{"compound": "reactant-side complex (gas-phase ligand exchange, WBr5 + SiH3N(CH3)2 → W(N(CH3)2)Br4 + SiH3Br)", "system": "total electron spin 1/2", "method": "ωB97X-D3(BJ)", "W-Br bond length (bond that breaks during the reaction) [angstrom]": 2.44, "MBO of the W–Br bond that breaks in the reaction": 1.08, "Si-N bond length (bond that breaks during the reaction) [angstrom]": 1.81, "MBO of the Si–N bond that breaks in the reaction": 0.86, "d(W–N) for the bond formed by the reaction [angstrom]": 2.36, "MBO of the W–N bond that forms in the reaction": 0.39}